Task: estimate the LAK on r2SCAN geometries result for an O atom (bonded to 1 In, 1 Ga and 1 Zn at 1.82 to 2.14 Å) in non-crystalline In–Ga–Zn oxide with [In]:[Ga]:[Zn] = 1:1:4 (defect-free quenched configuration #1) (remark: such values missed their lab check; a learned potential made the glass).
Answer: nuclear quadrupole coupling constant C_Q of ¹⁷O -3.22 MHz

Q: What does ωB97M-V/SMD//B3LYP-D4 with 12 explicit outer waters plus a DLPNO-CCSD(T) correction found without them give for the aqueous equilibrium [TaO(OH)4(H2O)]⁻ + C3H4O4 ⇌ [TaO(C3H2O4)(OH)2(H2O)]⁻ + 2 H2O (ligand, in any protonation state: malonate) (remark: not checked against measurements, and ωB97M-V/SMD's mean absolute error on binding constants is 1.8 log units)?
A: The log10(Keq) at T = 25 °C is 10.8.

Task: estimate the PBEsol ΔSCF on HSE06 geometries result for the mean line of the regular Si atoms inside the amorphous SiO2 in a stack of SiO2 on Si0.75Ge0.25(001) strained to Si (remark: one small model of the interface; the alloy is an ordered stand-in; includes this model's interface dipole).
Answer: Si 2p XPS binding energy from the valence-band edge of Si0.75Ge0.25, calibrated with one measured peak 103.75 eV

Q: What does RPBE-D3//r2SCAN+rVV10 give for CH4 on the mono-H-terminated diamond(100)-(2×1) surface, one H per dimer atom (associative (non-dissociative) adsorption at 0.99 nm⁻²) (remark: not checked against measurements)?
A: The ΔE_ads (negative means binding) is -0.12 eV.

Task: estimate the ωB97M(2)//PBE0-D3(BJ) result for the gas-phase reaction Ir(MeCp)(CO)2 → Ir(MeCp)(CO) + CO (remark: not checked against measurements; a ground state's spin is unsure).
Answer: bond strength as the dissociation enthalpy at T = 298 K 295.0 kJ mol⁻¹

Task: estimate the r2SCAN+rVV10 result for yttrium-doped wurtzite Al0.75Sc0.25N (16.7% of cation sites) ((0001) film, -3% biaxial strain, one Al28Sc12Y8N48 SQS) (remark: not checked against measurements).
Answer: lattice parameter a 3.251 angstrom and c-axis length 5.247 angstrom

Task: estimate the harmonic transition-state theory on rev-vdW-DF2 result for SiF2I(ads) → SiFI(ads) + F(ads) on Ni-terminated δ-Ni2Si(100) (axes b < a < c) (remark: this method missed its lab check on barriers; a bond is so stretched that an adsorbate may be little more than its pieces).
Answer: log10 kf(200 °C) in s⁻¹ -0.2, log10 kf(300 °C) in s⁻¹ 2.0 and log10 kf(400 °C) in s⁻¹ 3.6

Task: estimate the r2SCAN meta-GGA result for a Zn atom (neighbours O at 1.90, 1.91 and 1.96 Å; H at 1.71 Å; nearest metal Zn at 3.01 Å; 1.71 Å from the defect) at an O vacancy holding two H (charge +1; as two H on metals; the missing O was bonded to 4 Zn; nearest metals Zn at 1.8 Å, Zn at 1.9 Å, Zn at 2.3 Å, Zn at 2.4 Å and Zn at 3.1 Å) in amorphous indium-zinc oxide (1:5 In:Zn) (remark: a learned potential made the glass; the structure isn't a minimum in HSE06; the isotropic part lacks core polarization; this form is never the stable one in HSE06).
Answer: isotropic ⁶⁷Zn hyperfine coupling constant -15.9 MHz, principal value of A(⁶⁷Zn) with the smallest magnitude -0.2 MHz, principal value of A(⁶⁷Zn) with the second-largest magnitude -18.8 MHz and ⁶⁷Zn hyperfine tensor eigenvalue of greatest magnitude -28.6 MHz